## Hf(NH2)I4(ads) → Hf(NH2)I3(ads) + I(ads) on HfN(100) with mixed Hf/N termination
optB88-vdW//rev-vdW-DF2 results
remark: this method puts whole depositions too far uphill
reaction energy (each species adsorbed separately): -0.92 eV

## zincite (OZn), S–Cu defect pair (S_O–Cu_Zn), charge 0, spin 1/2, about Cs symmetry, nucleus: O with 4 Zn at 1.98 to 1.99 Å, 2.85 Å from the atom with the most spin
r²SCAN on HSE06 geometries results
quadrupole coupling eQVzz/h of ¹⁷O: 0.43 MHz
net spin on the atom (in its Voronoi cell): 0.008 electrons

## hydroxyl-terminated monoclinic HfO2(-111) with 2.3 terminal and 2.3 bridged OH per nm², gain peak (mostly the C-H stretch of CH3 bonded to C) in the infrared difference spectrum (after less before, reacting groups only, field normal to the surface, 20 cm-1 line width) of the step O-H* + GaEt3 → O-GaEt2* + C2H6, 1.3 nm² supercell
r²SCAN+rVV10 results
remark: not checked against measurements; the product may have lower forms
infrared intensity gained (per cell, as that of one line of the same height): 35 km/mol

## indium zinc oxide (amorphous, 1 In per 5 Zn), Zn atom (bonded to 3 O and 1 H; to 4 O without the defect; 1.79 Å from the defect) at an O vacancy holding one H (charge +1; as H on metal; the missing O was bonded to 4 Zn; nearest metals Zn at 1.9 Å, Zn at 1.9 Å, Zn at 2.1 Å, Zn at 2.6 Å and Zn at 3.2 Å)
LAK on r²SCAN geometries results
remark: such values missed their lab check; a learned potential made the glass
quadrupole coupling C_Q of ⁶⁷Zn: -23.2 MHz

## O2 adsorbed on β-Si3N4(10-10) with 4.5 NH2 and 4.5 NH per nm², coverage 0.76 per nm², intact
HSE06-D3//r²SCAN+rVV10 results
remark: not checked against measurements; at best metastable, as a reacted form is lower in r2SCAN+rVV10
adsorption energy (negative if bound): -0.14 eV

## fluorinated monoclinic ZrO2(-111), with 18.0 F per nm², ligand transfer F* + Ga(CH3)3 → CH3* + GaF(CH3)2, which hands CH3 to a top Zr atom (originally bonded to 5 F and 3 O), 1.33 nm² cell
transition-state theory on HSE06-D3(BJ)//r²SCAN+rVV10 results
remark: r2SCAN+rVV10 missed its lab check on barriers; a lower path may exist; the products lie above the transition state; the starting site has a lower form; the surface is metastable, as it has a lower form
log10 of the rate of crossing the barrier in s⁻¹ (from the gas at 1 Torr, per free site, 150 °C): -1.6
log10 of the rate of crossing the barrier in s⁻¹ (from the gas at 1 Torr, per free site, 250 °C): -1.4
log10 of the rate of crossing the barrier in s⁻¹ (from the gas at 1 Torr, per free site, 350 °C): -1.2
log10 of the rate constant of crossing the barrier in s⁻¹ (from the adsorbed state, 150 °C): 3.7
log10 of the rate constant of crossing the barrier in s⁻¹ (from the adsorbed state, 250 °C): 5.1
log10 of the rate constant of crossing the barrier in s⁻¹ (from the adsorbed state, 350 °C): 6.1

## monoclinic HfO2(001) film on an amorphous SiO2 substrate, O atom (bonded to 1 Al at 1.81 Å and 2 Hf at 2.16 to 2.33 Å; bonded to the added Al; 1.9 Å into the monoclinic HfO2 from the interface) at an O vacancy with 2 Al in place of 2 Hf beside it (charge 0; 1.3 Å into the monoclinic HfO2 from the interface) in a stack
r²SCAN ΔSCF on HSE06 geometries results
remark: atoms' shifts narrowly missed their lab check; one small model of the interface
core-level O 1s binding-energy shift (relative to the same atom without the defect): -0.07 eV

## amorphous InGaZnO4 (cooled at 3 K/ps), O atom (neighbours Ga at 2.11 Å (which has 5 O), In at 2.16 Å (5 O), In at 2.18 Å (5 O), In at 2.20 Å (6 O); 3.09 Å from the defect) at an O vacancy (charge +2; the missing O was bonded to 1 Ga and 2 Zn; nearest metals Zn at 2.1 Å, Ga at 2.1 Å, Zn at 2.9 Å, In at 2.9 Å and Ga at 3.1 Å)
r2SCAN results
remark: such values missed their lab check; a learned potential made the glass; includes a lasting rearrangement of the glass
quadrupole coupling C_Q of ¹⁷O: -1.49 MHz
field-gradient asymmetry η: 0.81

## beta-Ga2O3 (C2/m), Rh on Ga's site, on the Ga site with 6 O neighbours at a mean 2.00 Å, net spin 2 μB at charge +2 and 1 μB at charge +1
r2SCAN results
remark: one charge would lose its carrier to a band; such values missed their lab check
emission width at 0 K (electron capture at charge +2): 0.45 eV

## atomic H adsorbed on RhSi(011) (MnP-type, indexed with b < a < c, Si termination) pre-dosed to 17.7 F per nm², 1.58 nm² surface supercell
rev-vdW-DF2 results
remark: the surface itself rearranges; the layer rearranges into a lower form than its reference; an adsorbed state may be short-lived; the layer has a lower arrangement that the search missed; may include a further rebuilding of the surface
net Bader charge on the adsorbate: 0.01 e
work function change on adsorption: -0.01 eV
highest harmonic wavenumber of the adsorbate: 2012 cm-1

## O interstitial near the amorphous Al2O3/bixbyite In2O3(001) interface, 2.7 Å into the amorphous Al2O3 from interface 2, bonded to 1 Al + 1 In + 1 O at charge +2, bonded to 2 Al + 2 In at charge -2, Fermi level at the VBM of bixbyite In2O3, against O2 molecules
HISS results
remark: one site in one model; the defect moves or rebonds away from this site; not converged with the cell's size; its depth differs with its charge; not checked against measurements
formation energy (charge -1): 3.98 eV

## amorphous In-Ga oxide (In:Ga = 1:5), O atom (bonded to 1 In and 2 Ga; 3.80 Å from the defect) at interstitial H (charge +1; as a hydroxyl; nearest metals Ga at 2.2 Å, Ga at 2.5 Å, In at 2.6 Å, Ga at 2.8 Å and Ga at 3.0 Å)
r2SCAN results
remark: not checked against measurements; a learned potential made the glass; without the cell's charged background, about 0.2 eV higher per unit of positive charge; with the core hole its sign may differ
initial-state O 1s binding-energy shift (relative to its element's mean in the defect-free film): 0.04 eV
initial-state O 1s binding-energy shift (relative to the same atom without the defect): 0.33 eV

## bare (110)-oriented tantalum surface, ordered monolayer of the alkyne C10H18 (R-C≡CH → RCC* + ½ H2, R = octyl)
rev-vdW-DF2 results
remark: this kind of calculation missed its lab check
packing density with the lowest energy per molecule (out of 3.72, 4.35 and 5.21): 3.72 molecules/nm²

## Hf0.5Zr0.5O2:Ba (6.25 cat%) in the monoclinic P21/c phase with compensating V_O on 3.12% of sites, epitaxially strained to the (111) plane of the polar phase at 0% biaxial strain, in its own lowest-energy orientation, single Hf15Zr15Ba2O62 SQS
r²SCAN+rVV10 results
remark: not checked against measurements
shortest edge of the pseudocubic cell: 5.143 Å
middle edge of the pseudocubic cell: 5.166 Å
longest edge of the pseudocubic cell: 5.437 Å

## vacancy-compensated Mg-doped Pca2₁ ZrO2, Mg on 6.25% of cation sites and vacancies on 3.12% of O sites, (001) film, 0% biaxial strain, one Zr30Mg2O62 SQS, lowest-barrier unconstrained switching path found, 32 f.u.
HSE06 on r²SCAN+rVV10 geometries results
remark: the polar phase is strongly distorted
computed band gap (at the transition state): 5.48 eV

## added Ni atom in a-Al3O3N, q = +1, ensemble mean over amorphous models, lowest-energy site in each
r2SCAN results
remark: this method missed its lab check; a learned potential made the glass
distance from Ni to its nearest atom: 1.94 Å